| compound | space group | system | functional | remark | result |
|---|---|---|---|---|---|
| Al2In2P3As | Amm2 | - | B3LYP | doubtful: it includes the strain energy of another functional's geometry | mixing enthalpy with respect to Amm2 In₄P₃As and Amm2 Al₄P₃As 14.26 meV per atom |
| triclinic ordered YTa₀.₅Nb₀.₅O₄ | P1 | - | PBE | - | E_f -3.1 eV per atom |
| cubic PdPt₃ | Pm-3m | (111) surface, 4.6 Å film | LDA | - | E_vac − EF 5.9 eV |
| rutile vanadium dioxide | P4₂/mnm | - | HSE06 | - | largest atomic spin magnetic moment 0.830 μB |
| orthorhombic Ag₂CuSn | Pmn2₁ | (100) surface, 6.9 Å film | PET-OMat-S (machine-learned potential) | - | surface formation energy 0.6 J m-2 |
| rhombohedral Ga₄C | R-3m | neutral point defect V_C (2-fold site), 30-atom cell | PBEsol | - | electronic density of states near the Fermi level (within about 0.4 eV) 0.298 states/eV per atom |
| orthorhombic ordered Ba₀.₅Sr₀.₅HfO₃ | Cmmm | point defect Fe_Hf, 12.5% Fe | PBEsol | - | net μ_spin per cell 2.002 μB; largest atomic spin magnetic moment 1.724 μB |
| monoclinic Si₅C₇ | Cm | - | r²SCAN | - | E_f 0.4 eV per atom |
| orthorhombic CaBi₂ | Cmcm | (001) surface, 9.0 Å film | PBEsol | - | electronic density of states near the Fermi level (within about 0.2 eV) 0.434 states/eV per atom |
| monoclinic W₂MoS₅Se | Cm | - | LDA | - | theoretical minimum direct energy gap 1.410 eV |
| monoclinic MgZn₂O₃ | Cm | - | r²SCAN | doubtful: it includes the strain energy of another functional's geometry | E_f -2.1 eV per atom |
| trigonal Pb₃S₂Se | P-3m1 | (10-10) surface, 11.0 Å film | TPSS | doubtful: it includes the strain energy of another functional's geometry | surface formation energy 0.4 J m-2 |
| trigonal CdBrI | P3m1 | 2D sheet, 2 layers | PBE+D3 | doubtful | IP 6.5 eV |
| hexagonal CaHgOS | P6₃mc | point defect Y_Ca, under +1.6% of biaxial strain in the (0001) plane (on the ordered crystal's own axes), 1 in 8 | WC | - | theoretical max. energy gap near EF 0.779 eV; theoretical ε(lowest unoccupied) − ε(highest occupied) 0.000 eV |
| beta-gallium(III) oxide | - | (100) surface, 11.9 Å film | PW91 | - | IP 7.1 eV |
| RuB2 | Pmmn | Co substituting for Ru, 1 in 8 | LDA | - | electronic density of states near the Fermi level (within about 0.4 eV) 0.306 states/eV per atom |